Calculated properties

Ti2Ni (space group Fd-3m) by r2SCAN meta-GGA -> shear modulus 51 GPa, Young's modulus (Y) 137 GPa
Al2HgTe4(10-1) surface (space group Pc) by r²SCAN+rVV10 -> surface energy per unit area 0.45 J/m2